{"compound": "SiO2 on (110) silicon", "system": "Si dangling bond (backed by three Si, a centre of the Pb family) near the interface, 0.7 Å into the Si from interface 2, total charge 0, reaction: Si• + H2O → Si-OH + H", "method": "r2SCAN+rVV10", "remark": "one path at one site in one model; the bonds that change differ from those named; the released atom ends up bonded, not free; the products have a lower arrangement; not checked against measurements", "final-state energy relative to the isolated neutral dangling bond and gas-phase H2O [eV]": 0.28}